Computed values

formula  system  functional  remark  binding energy E$_{b}$ of the carbon 1s level with respect to the vacuum level of the surface without adsorbates (calibrated to one measured line) [eV]
HfO$_{2}$(001) (monoclinic, hydroxylated, bridging OH at 7.6 nm⁻²)  C atom (bonded to 3 H and C) of intact adsorbed EtSH, adsorbed at an areal density of 0.95/nm²  r2SCAN ΔSCF on r2SCAN+rVV10 geometries  its lab check passed, but had no case like this  290.43